[r²SCAN] RbTcN2 (Fd-3m): formation enthalpy = -0.3 eV/atom
[HSE06] MoTeSe (Pbca): formation enthalpy = -0.5 eV/atom
[HSE06] LaAlN₂ (C2/c): formation enthalpy = -1.4 eV/atom
[PBEsol] Y2Sc4SiS5 (C2/m): formation enthalpy = -1.8 eV/atom
[r²SCAN+rVV10] VReS₄ (Pnma): formation enthalpy = -0.9 eV/atom
[r²SCAN+D4] TaSi₂P₄ (R3m): formation enthalpy = -0.4 eV/atom
[r²SCAN] CdO₂ (Cmce): formation enthalpy = -0.5 eV/atom
[r²SCAN] ScZrNb₂N₄ (R-3m): formation enthalpy = -1.6 eV/atom